DFT results

| compound | symmetry | system | method | volume [Å³ per atom] |
|---|---|---|---|---|
| Ti4S5Se3 | P3m1 | P3m1 order with 10% unlike pairs | PBE+D3(BJ) | 19.4 |